DFT results

Formula, Symmetry, Case, Method, Remark, Result
c-BN, -, "Ni_{B} center, charge +1, spin 1, about Cs symmetry, nucleus: B with 4 N at 1.55 to 1.56 Å, 2.63 Å from the atom with the most spin, mean of 3 alike", r²SCAN on HSE06 geometries, in a test radical the isotropic part was over 25% off the all-electron value, isotropic hyperfine parameter a for ¹¹B 2.19 MHz; b(¹¹B) (A∥ = a + 2b) 0.98 MHz
3C-SiC, F-43m, "Al on Si's site next to B on C's site, 3C polytype, charge -1, spin 1/2, about C3v symmetry, nucleus: B with 3 Si at 1.91 Å and 1 Al at 2.13 Å, part of the defect and with the most spin", PBEsol on HSE06 geometries, -, isotropic hyperfine parameter a for ¹¹B 18.4 MHz; b(¹¹B) (A∥ = a + 2b) 26.9 MHz; nuclear quadrupole coupling constant of ¹¹B 2.07 MHz; spin density integrated over the atom's Voronoi cell 0.413 electrons